Calculated properties

1. monolayer NbOBr₂ (NbOI₂ type), ε_biaxial = +1%, nonpolar geometry using the polar state's lattice vectors: HSE06 on r2SCAN+rVV10 geometries (remark: not checked against measurements) energy referenced to the polar configuration 135.39 meV per 8-atom cell